First-principles data

| compound | space group | case | functional | remark | result |
|---|---|---|---|---|---|
| c-CH(CH2CH3)CH2CH2CH2CH2CH2/Ru(10-15) | - | - | rev-vdW-DF2 | this method missed its lab check on binding energies | harmonic free energy of adsorption at 10 Pa and 200 °C 0.09 eV; harmonic free energy of adsorption at 10 Pa and 300 °C 0.35 eV; harmonic free energy of adsorption at 10 Pa and 400 °C 0.62 eV |
| wurtzite InN | P63mc | Ni on In's site | DFT-r2SCAN | - | Bader charge of the Ni atom in charge state +3 0.82 e; Bader charge of the Ni atom in charge state 0 1.21 e |